Computed values

Formula, Symmetry, Method, Result
MnScWO₆, No. 102, r2SCAN+U, maximum local spin magnetic moment μ_spin within a sphere 3.37 μB; energy change from the most favourable altermagnetic order to the most favourable competing order -11 meV per magnetic atom
HfPtGa₅, No. 123, r2SCAN, Hf 5d projected DOS at the Fermi level (states/eV per Hf atom) 0.62; Pt 5d projected DOS at the Fermi level (states/eV per Pt atom) 0.17; Ga 4s projected DOS at the Fermi level (states/eV per Ga atom) 0.095; Ga 4p projected DOS at the Fermi level (states/eV per Ga atom) 0.22
CdZr₂TeO₈, No. 65, r2SCAN, splitting of the top two valence bands 0.19 eV
KCrOsO₆, No. 149, r2SCAN, energy above hull (E_hull) 99 meV per atom; cohesive energy of the solid 4.87 eV atom⁻¹; crystal density 4.74 g/cm3; DFT+SOC formation energy -1.589 eV atom⁻¹